DFT results

We ran DFT (PBEsol) on CdCuCsSe2 in No. 67 and found that its total (electronic + ionic) dielectric constant is 10.8.

We ran SOGGA on GaNaSe2 in No. 122 and found that its total (electronic + ionic) dielectric constant is 9.7.